Computed values

Calculations on gaseous MoOS (name: oxosulfidomolybdenum) with binary-encounter-Bethe (BEB) theory on G0W0 levels//ωB97X-D3(BJ) (remark: not checked against measurements) yield a total electron-impact ionization cross section at the peak of 11.3 Å² and a peak position of the electron-impact ionization cross section of 68 eV.

Calculations on 4H-SiC (space group P6₃mc) in which V replaces 2.78% of the Si atoms (1.3×10²¹ cm⁻³) (periodic supercell, dopant charge state q = 0, k site next to 4 C, undoped r2SCAN cell parameters, site point group C_s, SOC not included) with r2SCAN meta-GGA (remark: not checked against measurements; another form is close in energy, and other methods may prefer it) yield a computed average energy of the next-to-lowest majority-spin dopant-induced band in the gap, from the valence band edge of 1.83 eV, a computed second-lowest majority-spin in-gap impurity band bottom above the VBM of 1.73 eV, a computed E_top − E_VBM of the second-lowest majority-spin impurity band in the gap of 1.90 eV, a filling of the second-lowest spin-majority impurity band within the gap of 0.0 %, a V projection of the second majority-spin impurity band up from the bottom of the gap of 84 % and a contribution of the neighbors of V to the second-lowest majority-spin impurity band in the gap of 3 %.

With r2SCAN+rVV10, we obtain for AlEt3 adsorbed on Si(100)-(2×1), with one F on each dimer atom (non-dissociative adsorption, θ = 0.85 nm⁻²) (remark: not checked against measurements; counts from the monomer, though the vapour can be largely dimers; at best metastable, as a reacted form is lower in r2SCAN+rVV10) an adsorption energy (negative if bound) of -0.75 eV.

With HSE06 on r2SCAN geometries, we obtain for an O atom (bonded to 2 In and 1 Ga; to 1 In and 2 Ga without the defect; 2.41 Å from the defect) at an O vacancy (charge +2; the missing O was bonded to 1 In and 2 Ga; nearest metals Ga at 2.4 Å, Ga at 2.6 Å, In at 2.6 Å, In at 3.0 Å and Ga at 3.1 Å) in a-In-Ga-O (cation ratio In:Ga = 1:5) (remark: such values missed their lab check; a learned potential made the glass; includes a lasting rearrangement of the glass) a nuclear quadrupole coupling constant C_Q of ¹⁷O of 5.17 MHz.

With r2SCAN+rVV10, we obtain for polar orthorhombic (Pca2_1) ZrO₂, La on 6.25% of cation sites, Sc on 6.25% of cation sites, compensating O vacancies on 3.12% of O sites (σ = 0, single SQS configuration, Zr₂₈La₂Sc₂O₆₂) (remark: a more distorted form of the stress-free polar phase is lower) a one third of the trace of the static dielectric tensor at fixed strain of 26.1, an ε_aa(0) at fixed strain, a being the long axis of 22.2, a low-frequency dielectric constant along [010], clamped cell of 26.0 and a static relative permittivity ε_r along the polar c-axis at constant strain of 30.2.

Calculations on the gas-phase ligand exchange GaF3 + Si(CH3)3(N(CH3)2) → Ga(N(CH3)2)F2 + SiF(CH3)3 with ωB97X-D3(BJ) yield a length of the reacting Ga–F bond in the first reactant of 1.73 Å, a Ga–F Mayer bond order in the first reactant (reacting bond) of 1.06, a Hirshfeld charge of Ga in the first reactant of 0.83 e, a length of the reacting Si–N bond in the second reactant of 1.74 Å, a Mayer bond index for the Si-N bond that reacts in the second reactant of 1.07 and a silicon partial charge in reactant 2 (Hirshfeld scheme) of 0.41 e.

With DD-PBE0 on HSE06 geometries, we obtain for the complex formed by O-site F and Hf-site Ta in HZO in Pc (polar orthorhombic phase, Hf and Zr in alternate (001) planes, charge -1, spin 1/2, on the O site with 2 Hf and 2 Zr at a mean 2.19 Å, about C1 symmetry, nucleus: Zr with 6 O at 1.99 to 2.29 Å and 1 F at 2.33 Å, 3.88 Å from the atom with the most spin) (remark: hardly checked against measurements for such a metal; this charge is never the stable one; the isotropic part is numerically unsure by about 3 MHz; the isotropic part lacks core polarization) a ⁹¹Zr isotropic hyperfine coupling constant of -7.65 MHz.

Calculations on the step O₃* → O₂* + O* on hfac-precovered Ir(111) (1.9 hfac/nm²) (1.61 nm² cell, hfac: hexafluoroacetylacetonate) with harmonic transition-state theory on r2SCAN+rVV10//rev-vdW-DF2 (remark: the same calculation in rev-vdW-DF2 missed its lab check on clean surfaces' barriers; the layer rearranges into a higher form than its reference, and a lower one may exist; an adsorbed state may be short-lived; it may split as it lands; no saddle, as the path falls straight to the products) yield a log10(k_1/s⁻¹), forward step, T = 200 °C of 10.9, a log10(k_1/s⁻¹), forward step, T = 300 °C of 11.1 and a log10(k_1/s⁻¹), forward step, T = 400 °C of 11.2.

With r2SCAN on r2SCAN+rVV10 geometries, we obtain for a surface N atom (bonded to H and Si, and to Ta of the adsorbate; accepting an H bond from N, donating an H bond to N; 0.1 Å above the adsorbate-free surface's top heavy atom) beside the adsorbed product of the step N-H* + Ta(NtBu)(NEt2)3 → N-Ta(NtBu)(NEt2)2* + HNEt2 on (0001)-oriented β-Si₃N₄ with surface concentrations of 6.0 × 10¹⁴ NH₂/cm² and 6.0 × 10¹⁴ NH/cm² (surface concentration Γ = 0.67 nm⁻²) (remark: the product may have lower forms) an atoms-in-molecules (AIM) charge on N in the ground state of -1.78 e and a final-state Bader charge of N, including the core-hole charge of -1.47 e.

Calculations on an ordered monolayer of the silanetriol C6H3F5O3Si (O-H* + R-Si(OH)3 → O-Si(OH)2R* + H2O, R = pentafluorophenyl) on hydroxylated α-Al2O3(0001), with 15.3 bridging OH per nm² (2.56 molecules per nm², 1 per cell) with rev-vdW-DF2 (remark: the silanes aren't cross-linked) yield a ⟨N_bonds⟩ (molecule–surface) of 1 per molecule and an adsorbate–surface Si–O bond length of 1.66 Å.

Calculations on the complex formed by O-site C and Si-site P in α-quartz silica in P3₂21 (lowest-energy structure taken separately for each charge) with r2SCAN meta-GGA (remark: the supercell may bias an open shell's anisotropy; not checked against measurements) yield a rate of change of formation energy with (001) in-plane biaxial tensile strain at charge 0 of -7 meV/%, a minimum ∂E_form/∂ε over orientations, uniaxial tension along [100] with lateral relaxation, charge state 0 of -22 meV/% and a rate of change of the formation energy with uniaxial-stress tensile strain along [100], q = 0, highest value over orientations of 23 meV/%.

With HSE06 on r2SCAN geometries, we obtain for an O atom (bonded to 1 In and 2 Ga; 3.21 Å from the defect) at an O vacancy (charge +2; the missing O was bonded to 2 Ga; nearest metals Ga at 2.2 Å, Ga at 2.7 Å, Ga at 2.9 Å, In at 3.4 Å and In at 3.5 Å) in a-In-Ga-O (cation ratio In:Ga = 1:2) (remark: such values missed their lab check; a learned potential made the glass) a nuclear quadrupole coupling constant C_Q of ¹⁷O of 5.80 MHz.

With r2SCAN+rVV10, we obtain for the reaction O-H* + O-GaMe2* → (O)2GaMe* + CH4 (later ligand exchange; following O-H* + GaMe3 → O-GaMe2* + CH4; the grafted Ga is bonded to two O of the surface) on hydroxylated monoclinic HfO₂(001), with 7.6 bridging OH per nm² (lateral cell size 1.06 nm²) (remark: may be largely strain) a zero-point correction to the reaction energy to the separated products of -0.03 eV.

Calculations on the band of the wag of SH2 bonded to Zn (the highest in wavenumber of 3 such; one mode per cell) at the reacting site after the step S-H* + MoO2Cl2 → S-MoO2Cl* + HCl on mixed adlayer of H₂S, SH and H on sphalerite-structure ZnS(110), formed by adsorbing one molecule per top-layer Zn and dissociating a third of the molecules (A_cell = 1.2 nm²) with DFT (PBEsol) (remark: not checked against measurements; the product may have lower forms) yield an infrared band strength per cell for out-of-plane polarisation of 0.4 km/mol.

With RPBE on r2SCAN geometries, we obtain for a Cd interstitial in orthorhombic rhodium silicide in Pnma (remark: not checked against measurements; it pushes an atom of Rh off its site) a heat of solution of Cd from bulk cadmium of 3.94 eV.

Calculations on an O atom (bonded to 1 H at 1.00 Å and 2 In at 2.13 to 2.23 Å; bonded to the added H; 2.2 Å into the amorphous In3GaZn2O8 from the interface) at C on O's site with added H (charge +5; 0.7 Å into the amorphous In3GaZn2O8 from the interface) in a stack of bilayer of a-Al₂O₃ on top of a-In₃GaZn₂O₈ with PBEsol ΔSCF on HSE06 geometries (remark: atoms' shifts narrowly missed their lab check; one small model of the interface; includes a wider rearrangement of the stack; an unsure alignment; atoms move off their sites) yield a core-level shift (CLS) of O 1s from its mean binding energy inside the pristine (defect-free) amorphous In₃GaZn₂O₈ of 0.89 eV, an initial-state contribution to the O 1s core-level shift relative to the mean line position inside defect-free amorphous In₃GaZn₂O₈ of 0.30 eV and a final-state contribution to the O 1s core-level shift relative to the mean line inside defect-free amorphous In₃GaZn₂O₈ of 0.59 eV.

With r2SCAN meta-GGA, we obtain for an O atom (bonded to 3 In; 3.05 Å from the defect) at interstitial H (charge -1; as a hydroxyl; nearest metals Ga at 2.6 Å, In at 2.7 Å, In at 2.8 Å, In at 3.0 Å and In at 3.4 Å) in amorphous indium gallium zinc oxide with an atomic ratio of In:Ga:Zn = 3:2:1 (remark: not checked against measurements; a learned potential made the glass; it may ionize in a larger cell; metals trap two of the electrons, and in HSE06 such forms are almost never as stable as charge +1; without the cell's charged background, about 0.2 eV higher per unit of positive charge; with the core hole its sign may differ) an O 1s binding energy shift in the initial-state approximation, relative to the O mean in the pristine film of -0.05 eV and an initial-state chemical shift of the O 1s XPS binding energy from the same atom's defect-free value of -0.02 eV.

With r2SCAN+rVV10, we obtain for the reaction WCl5 → WCl4* + Cl* (dissociative adsorption) on bare Al(111) facet (lateral cell area of 1.10 nm²) a transition-state interatomic distance of the W–Cl bond broken in the reaction of 3.41 Å and a lower bound on the TS imaginary frequency of 66 cm⁻¹.

Calculations on aqueous scission of the Si-Si bond in Si(OH)₂-Si by F⁻ together with NH₄⁺ on the edge of a 10-atom silicon cage terminated with H, a cluster model of Si (100) (3 extra explicit H2O, [preassociated etchant] = 1 M, associative mechanism) with ωB97M-V/SMD//B3LYP-D4 (remark: this method missed its lab check) yield a relative electronic energy of the pre-reactive complex (separated reactants set to zero) of -60.8 kJ/mol, a relative electronic energy of TS1 (Si–F bond forming, separated reactants = 0) of -36.2 kJ/mol, a relative electronic energy of the first intermediate (adduct, separated reactants = 0) of -52.3 kJ/mol, an E_el(TS2, Si–Si breaking) − E_el(separated reactants) of -44.2 kJ/mol, an E_el(INT2, bond cleaved, new group on the center) − E_el(separated reactants) of -57.5 kJ/mol and a ΔE_el of the H-transfer transition state TS3 vs. separated reactants of -31.8 kJ/mol.

Calculations on a Zn atom (bonded to 4 O at 1.96 to 2.02 Å) in amorphous indium gallium zinc oxide with an atomic ratio of In:Ga:Zn = 2:3:1 (sample 3, generated by quenching, no defect introduced) with r2SCAN meta-GGA (remark: such values missed their lab check; a learned potential made the glass) yield a ⁶⁷Zn C_Q of 19.6 MHz and a quadrupole asymmetry parameter η of 0.85.

Calculations on Sb on Al's site in NiAl in Pm-3m with PBEsol on r2SCAN geometries (remark: not checked against measurements) yield a heat of solution of antimony (references: bulk Sb and bulk Al) of 1.88 eV.

With r2SCAN+rVV10, we obtain for one Kr atom in a-Ga₂O₃ (energetically preferred site in one glass model, centered 1.38 Å from the nearest atom of the unperturbed network, closest approach Kr–O at 2.78 Å) (remark: not checked against measurements; a learned potential made the glass; bonds of the glass change) an incorporation energy relative to the isolated gas species (negative if bound) of 1.05 eV and a change in zero-point energy on dissolution of 0.02 eV.

Calculations on an O atom (bonded to 3 Ga; 3.37 Å from the defect) at interstitial H (charge -1; as a hydroxyl; nearest metals Ga at 2.4 Å, Zn at 2.7 Å, Ga at 2.7 Å, Ga at 3.0 Å and Zn at 3.1 Å) in a-Ga-Zn-O (cation ratio Ga:Zn = 2:1) with HSE06 on r2SCAN geometries (remark: such values missed their lab check; a learned potential made the glass; metals trap two of the electrons) yield a nuclear quadrupole coupling constant C_Q of ¹⁷O of 5.86 MHz.

With r2SCAN molecular dynamics, we obtain for a recoiling Al atom in AlF3 (α-AlF3 structure, bonded to 6 F, 176-atom cell at 0 K, kicked along [0.3 0.7 -1 0.59], 9° from pointing at a bonded neighbour, on a line that passes 0.3 Å from the F atom 1.8 Å ahead) (remark: not checked against measurements; from the kinematics of one head-on collision with a free atom) an E_min of Xe ions to transfer E_d (any surviving defect) of 114 eV and a threshold electron energy for any lasting knock-on damage of 524 keV.

Calculations on the conversion of adsorbed Rh(acac)3 into adsorbed Rh(CH₃C(O)CHC(CH₂)O)(acac)2 plus adsorbed H on Rh(211) covered beforehand with 5.6 CO per nm² (1.78 nm² cell, acac: acetylacetonate) with RPBE//rev-vdW-DF2 yield a transition-state energy relative to that on the clean surface, both referenced to the gas phase of 1.06 eV.

Calculations on diffusion of the interstitial N along the coincidence interface of Al3Sc(111) with N-terminated WC-type TaN(0001) (domain-matched at 1:4 surface unit cells, 0° twist, TaN carrying strains of -1.6% and -1.6%) with RPBE (remark: the same calculation in r2SCAN missed its lab check; an idealized interface) yield a [10-1] migration barrier of 0.51 eV, a [-12-1] migration barrier of 0.51 eV, a minimum migration barrier over directions, relative to the bulk value of -0.39 eV and a migration barrier in the easiest direction minus the bulk's, plus the segregation energy of -0.68 eV.

With r2SCAN meta-GGA, we obtain for the complex formed by Si-site Al and a vacancy on the C sublattice in 3C-silicon carbide in F-43m (lowest-energy structure taken separately for each charge) (remark: not checked against measurements) a P_min (q = 0), lowest principal value of the elastic dipole tensor P_ij (P > 0 for expansion) of -3.0 eV, an intermediate principal elastic dipole component, charge 0 (sign convention: positive = expansive) of -1.6 eV and a largest principal value of the elastic dipole tensor in charge state 0 (positive for lattice expansion) of 10.9 eV.

Calculations on the acidic hydrolysis of GeF₃-OSiH₃ (model cluster for the oxide of SiGe) at its Ge–O bond using H₃O⁺ in aqueous medium (with 3 extra explicit water molecules and 1 M etchant, via an associative route other than the lowest route identified) with PBE0-D3(BJ)/SMD//B3LYP-D4 (remark: this method missed its lab check; rough, as a constrained structure stands in for a saddle; the vibrations don't confirm a saddle) yield a ΔG‡ at 25 °C (maximum rise in G from the reactants or any prior minimum) of 52.1 kJ/mol.

Calculations on the Pd(111) surface carrying 1.3 adsorbed oxygen atoms per nm², with no termination before adsorption (A = 0.79 nm² per surface cell) with r2SCAN+rVV10 (remark: its electronic state is in doubt; r2SCAN+rVV10's magnetism here may be an artefact) yield a mean Bader charge before modification of surface Pd bonded to 1 O of the added atoms of -0.04 e, a post-modification mean Bader charge of surface Pd bound to 1 added O of 0.23 e, a d_bb(Pd–Pd), mean over intact back bonds, before modification, surface Pd bonded to 1 added O of 2.754 Å and a final mean length of surviving Pd–Pd back bonds at surface Pd coordinated by 1 added O of 2.787 Å.

With r2SCAN meta-GGA, we obtain for an In atom (bonded to 6 O; 3.29 Å from the defect) at interstitial H (charge -1; as H on metal; nearest metals In at 1.8 Å, Ga at 2.1 Å, In at 2.7 Å, In at 2.9 Å and In at 3.3 Å) in a-In-Ga-O (cation ratio In:Ga = 3:1) (remark: such values missed their lab check, which had only other elements; a learned potential made the glass; usually not the lowest form at this charge) an indium-115 quadrupolar coupling C_Q of -185 MHz and a quadrupole asymmetry parameter η of 0.21.

With rev-vdW-DF2//r2SCAN+rVV10, we obtain for the etch step *NH2 + *NH → *N + NH3(g) (NH3 forming from NH2 and a neighbouring NH; once the site has reacted with 3 HCl) on clean ZrN(100) surface (A = 1.36 nm² per surface cell) (remark: not checked against measurements; its electronic state is in doubt; the initial surface may have a lower form) a ΔE_rxn (to separated products) of 0.49 eV and a ΔE_rxn (to adsorbed products) of -0.79 eV.

With r2SCAN+rVV10, we obtain for the reaction NH2N(CH3)2(g) → NH2* + N(CH3)2* (dissociative adsorption; NH2 goes to the N rest atom and N(CH3)2 to the Al adatom) at an adatom and the nearest rest atom (bare Al and bare N) on clean AlN(000-1) surface with aluminum adatoms in a (2×2) arrangement (lateral cell area of 1.00 nm²) (remark: a state may be no true minimum) a zero-point energy correction to the reaction energy from the separated reactants to the product of -0.02 eV.